DFT results

According to rVV10, As₅P₃ [P1] has an E_f of 0.1 eV/atom.
According to PET-MAD-S 1.6 (machine-learned potential), ordered V₂Al₀.₂₅Ga₀.₇₅ [Immm] has a transverse sound velocity v_t of the polycrystalline aggregate of 3.085 km s⁻¹ and a Debye temperature from elastic wave velocities of 428.8 K.
According to HSE12, the (010) surface of Al₂BAs₃ [Imm2] (22.8 Å film) has a calculated lowest direct bandgap of 1.735 eV.
At the r²SCAN+SOC level, the (100) surface of Hf2Ta3VC6 [C2/m] (14.1 Å film) (remark: doubtful: it includes the strain energy of another functional's geometry) shows a surface energy γ of 3.6 J m⁻².